Task: estimate the LDA result for ordered Zr0.5Ti0.5PdSi2 (space group Pm) (ε_biax = +0.75% in the (001) plane).
Answer: average DOS within approximately ±0.2 eV of the Fermi level 0.421 states/eV per atom

Task: estimate the r²SCAN-L result for Ga3NiSr (space group I4mm).
Answer: average DOS within approximately ±0.2 eV of the Fermi level 0.496 states/eV per atom

Task: estimate the revTPSS result for Nb2Pt (space group I4/mcm).
Answer: average DOS within approximately ±0.2 eV of the Fermi level 0.942 states/eV per atom

Task: estimate the LDA result for Au2InPd (space group P3m1).
Answer: average DOS within approximately ±0.2 eV of the Fermi level 0.380 states/eV per atom and average Fermi velocity 7.259 10⁵ m/s

Task: estimate the r²SCAN+D3(BJ) result for vanadium(IV) sulfide (VS2) (space group R3m).
Answer: average DOS within approximately ±0.2 eV of the Fermi level 0.825 states/eV per atom

Task: estimate the rev-vdW-DF2 result for Se5TeTi2Zr (space group P3m1) (ε_biax = -3% in the (0001) plane).
Answer: average DOS within approximately ±0.2 eV of the Fermi level 0.355 states/eV per atom, total energy per atom referenced to zero strain 16.82 meV atom⁻¹ and half-trace of the in-plane stress tensor (compression negative) -3.965 GPa

Task: estimate the PBEsol result for TaCo4Cu (space group F-43m) (+4.5% biaxial strain in the (001) plane).
Answer: average DOS within approximately ±0.2 eV of the Fermi level 1.341 states/eV per atom, spin polarization near E_F -54.37 %, maximum site-projected spin moment 0.881 μB, magnetocrystalline anisotropy per atom (positive favours an easy axis over an easy plane) 0.046 meV atom⁻¹, magnetocrystalline anisotropy energy density (positive for an easy axis) 0.608 MJ/m³ and orbital magnetic moment μ_L of the most magnetic species 0.069 μB

Task: estimate the r²SCAN+D3(BJ) result for TiSe3 (space group Cmcm).
Answer: average DOS within approximately ±0.2 eV of the Fermi level 0.064 states/eV per atom

Q: What does r2SCAN give for AgCu3 (space group Pmm2)?
A: The average DOS within approximately ±0.2 eV of the Fermi level is 0.307 states/eV per atom.

Q: What does HSE06+D3(BJ) give for PtTaS2Se2 (space group C2/m) (on the lattice of HfTaS2Se2)?
A: The average DOS within approximately ±0.2 eV of the Fermi level is 0.330 states/eV per atom.

Task: estimate the HISS result for Ca3MgZn3 (space group Imm2).
Answer: average DOS within approximately ±0.2 eV of the Fermi level 0.543 states/eV per atom

Q: What does HISS give for CoPt7 (space group Fm-3m) (ε_biax = -1% in the (001) plane) (remark: doubtful)?
A: The average DOS within approximately ±0.2 eV of the Fermi level is 0.424 states/eV per atom, the total energy per atom referenced to zero strain is 3.210 meV atom⁻¹ and the half-trace of the in-plane stress tensor (compression negative) is -3.504 GPa.

Task: estimate the r2SCAN result for GaPd2 (space group C2/m).
Answer: average DOS within approximately ±0.2 eV of the Fermi level 0.277 states/eV per atom, isotropic shear modulus μ (Hill approximation) 42.69 GPa, aggregate Young's modulus Y (VRH) 117.6 GPa, VRH Poisson's ratio 0.378, aggregate compressional wave velocity V_P 4.518 km s⁻¹ and isotropic aggregate V_S 2.004 km s⁻¹

Q: What does LDA give for MoNi7 (space group P-6m2) (-1% biaxial strain in the (0001) plane)?
A: The average DOS within approximately ±0.2 eV of the Fermi level is 1.080 states/eV per atom, the total energy per atom referenced to zero strain is 3.472 meV atom⁻¹ and the half-trace of the in-plane stress tensor (compression negative) is -5.310 GPa.

Task: estimate the vdW-DF-C09 result for CuIr3Ni2 (space group P4mm).
Answer: average DOS within approximately ±0.2 eV of the Fermi level 1.444 states/eV per atom

Q: What does HSE06+D3(BJ) give for NbS3Se3Sn2 (space group R3)?
A: The average DOS within approximately ±0.2 eV of the Fermi level is 0.172 states/eV per atom.

Q: What does AM05 give for TaCu5Au4 (space group C2/m)?
A: The average DOS within approximately ±0.2 eV of the Fermi level is 0.307 states/eV per atom.

Task: estimate the AM05 result for Pb3GeO (space group Pm-3m) (remark: doubtful).
Answer: average DOS within approximately ±0.2 eV of the Fermi level 0.283 states/eV per atom

Q: What does r2SCAN give for Pd4TaV3 (space group Pmm2)?
A: The average DOS within approximately ±0.2 eV of the Fermi level is 0.809 states/eV per atom.

Q: What does r²SCAN+D3(BJ) give for HfPtSnTe6 (space group P3m1) (at p = 3 GPa)?
A: The average DOS within approximately ±0.2 eV of the Fermi level is 0.332 states/eV per atom.

Task: estimate the vdW-DF2 result for AgCu3V6 (space group Amm2) (ε_biax = -2% in the (100) plane).
Answer: average DOS within approximately ±0.2 eV of the Fermi level 0.787 states/eV per atom

Task: estimate the LDA (VWN) result for Al8Nb (space group I4/mmm).
Answer: average DOS within approximately ±0.2 eV of the Fermi level 0.588 states/eV per atom

Q: What does TPSS give for HfSi4Ti2W (space group Pmm2)?
A: The average DOS within approximately ±0.2 eV of the Fermi level is 0.482 states/eV per atom.

Q: What does HISS give for Co2In3Mn (space group P4/mmm) (remark: doubtful: it relaxed to a cell whose proportions differ from the given one's by over 8%)?
A: The average DOS within approximately ±0.2 eV of the Fermi level is 0.279 states/eV per atom, the spin polarization near E_F is -0.04 % and the maximum site-projected spin moment is 4.611 μB.

Q: What does mBEEF give for CoNiRu4Ta2 (space group P4/mmm) (uniaxial [001] strain of -3%)?
A: The average DOS within approximately ±0.2 eV of the Fermi level is 0.910 states/eV per atom and the uniaxial tensile stress (negative in compression) is -5.356 GPa.

Q: What does PBEsol give for Ag2CdGeO3Se (space group Cm)?
A: The average DOS within approximately ±0.2 eV of the Fermi level is 0.068 states/eV per atom, the isotropic shear modulus μ (Hill approximation) is 10.39 GPa, the aggregate Young's modulus Y (VRH) is 29.83 GPa, the VRH Poisson's ratio is 0.435, the aggregate compressional wave velocity V_P is 3.688 km s⁻¹ and the isotropic aggregate V_S is 1.247 km s⁻¹.

Q: What does rev-vdW-DF2 give for Pt2Se3Te3Ti (space group P31m) (ε_biax = +2.4% in the (0001) plane)?
A: The average DOS within approximately ±0.2 eV of the Fermi level is 0.232 states/eV per atom, the total energy per atom referenced to zero strain is 7.936 meV atom⁻¹ and the half-trace of the in-plane stress tensor (compression negative) is 2.224 GPa.

Task: estimate the r2SCAN result for niobium digermanide (NbGe2) (space group I4/mmm) (ε_biax = -1.5% in the (001) plane).
Answer: average DOS within approximately ±0.2 eV of the Fermi level 0.279 states/eV per atom, average Fermi velocity 7.469 10⁵ m/s, total energy per atom referenced to zero strain 8.048 meV atom⁻¹ and half-trace of the in-plane stress tensor (compression negative) -5.356 GPa

Task: estimate the PBEsol result for Ag5Pt2Rh (space group P3m1) (same cell size and shape as Fe5RhPt2).
Answer: average DOS within approximately ±0.2 eV of the Fermi level 0.599 states/eV per atom

Q: What does LDA (VWN) give for AgAu4In (space group Cmmm)?
A: The average DOS within approximately ±0.2 eV of the Fermi level is 0.306 states/eV per atom.

Task: estimate the vdW-DF2 result for CaPt3Y2 (space group P4/mmm).
Answer: average DOS within approximately ±0.2 eV of the Fermi level 0.476 states/eV per atom

Q: What does LDA give for Lu4CGa2 (space group I4/mmm)?
A: The average DOS within approximately ±0.2 eV of the Fermi level is 0.281 states/eV per atom.